First-principles data

With DFT-PBEsol, we obtain for CNSi2Ti4 [P-3m1] (remark: without LO-TO splitting) an ω_max(Γ) of 663 1/cm. Calculations on Ba2Cd2OP2 [I4/mmm] with MACE-MPA-0 (machine-learned potential) yield a B0 of 59 GPa. With DFT-r2SCAN, we obtain for ordered W0.5Mo0.5Pt [I4/mmm] (cell parameters taken from WMoRh2) a ρ0λ within the basal plane of 9.835 10⁻¹⁶ Ω m² and a ρλ figure of merit for c-axis transport of 7.982 10⁻¹⁶ Ω m². With DFT-r2SCAN, we obtain for IrNb [P4/mmm] ((110) in-plane biaxial strain of +1.6%) a wavenumber of the lowest-lying optical phonon at the Brillouin zone centre (negative if imaginary) of 138.9 1/cm. With DFT-r2SCAN, we obtain for O5Sb2Sr2 [C2/m] a wavenumber of the lowest-lying optical phonon at the Brillouin zone centre (negative if imaginary) of 44.04 1/cm. Calculations on AlGeV6 [Pm-3] with MACE-MPA-0 (machine-learned potential) yield an E_form of -0.24 eV atom⁻¹. Calculations on Al2Te4Zn [P4/nbm] with DFT (LDA) (remark: doubtful: it includes the strain energy of another functional's geometry) yield an E_form of -0.10 eV atom⁻¹. Calculations on ScAg3As2O8 [C2/m] (at 2 GPa) with SevenNet-0 (machine-learned potential) (remark: without LO-TO splitting) yield an ω_max(Γ) of 817 1/cm.